{"compound": "magnesium beryllium selenide (MgBe3Se4)", "space_group": "No. 121", "system": "(102) slab", "method": "r2SCAN+rVV10", "valence band maximum below the vacuum level [eV]": 6.24}
{"compound": "rubidium iron chromium oxide (Rb4FeCrO8)", "space_group": "No. 11", "method": "r2SCAN+U", "B0 [GPa]": 29}
{"compound": "NaCaAt3", "space_group": "No. 161", "method": "r²SCAN", "shear modulus μ [GPa]": 7, "elastic modulus (E) [GPa]": 18}
{"compound": "indium tin telluride (InSnTe2)", "space_group": "No. 123", "method": "r2SCAN+rVV10", "shear modulus μ [GPa]": 19, "elastic modulus (E) [GPa]": 50}
{"compound": "PbSn3O8", "space_group": "P2", "method": "r2SCAN+rVV10", "magnetic moment [μB per atom]": 0.00}
{"compound": "barium manganese oxide (Ba6Mn5O15)", "space_group": "No. 155", "method": "r2SCAN+U", "formation energy [eV per atom]": -2.59}
{"compound": "BaCaSn2Te2O12", "space_group": "No. 149", "method": "HSE06", "computed bandgap energy [eV]": 4.62}
{"compound": "TlPb2Mg2V3O12", "space_group": "No. 142", "method": "r2SCAN+U", "formation energy [eV per atom]": -2.29}
{"compound": "Hg2Cd", "space_group": "Pnnm", "system": "(111) surface", "method": "r²SCAN", "workfunction [eV]": 4.07}
{"compound": "K6Ta3Nb3O12(BO3)4", "space_group": "No. 189", "method": "r²SCAN", "B0 [GPa]": 134}
{"compound": "ordered CdSe0.75S0.25", "space_group": "No. 215", "method": "r²SCAN", "B0 [GPa]": 54}
{"compound": "cobalt platinum oxide (CoPtO3)", "space_group": "No. 148", "method": "r2SCAN+U", "shear modulus μ [GPa]": 62, "elastic modulus (E) [GPa]": 169}